DFT-r2SCAN gives Li3SbS4 (space group P-43m) (+1% isotropic strain within the (001) plane) a computed direct gap Eg,dir of 1.706 eV.

DD-r2SCANH gives rock-salt BaO (space group Fm-3m) (+1% biaxial strain in the (001) plane) a computed direct gap Eg,dir of 4.107 eV. Experimentally, unstrained BaO (NaCl type, Fm-3m) has a smallest direct gap of 3.98 eV (single crystal, 2 K, direct gap at X point).

ωB97X gives Na2SiSeO6 (space group R3) a computed direct gap Eg,dir of 10.29 eV.

DFT-HSE06 predicts that NaLi2F3 (space group I4/mmm) has a computed direct gap Eg,dir of 7.944 eV and an orientationally averaged effective hole mass (harmonic average) of 1.880 m_0.

vdW-DF-cx predicts that POBr (space group P4/nmm) has a computed direct gap Eg,dir of 1.298 eV.

DFT-r2SCAN predicts that Zn5S3Te2 (space group C2) (ε_[010] = +3%, uniaxial) has a computed direct gap Eg,dir of 1.948 eV.

DFT-HSE06 predicts that ZrTiGe2O8 (space group Immm) has a computed direct gap Eg,dir of 3.152 eV.

DFT-HSE06 predicts that Cs2Te5 (space group C2/m) (in the unit cell of Rb2Te5) has a computed direct gap Eg,dir of 1.262 eV.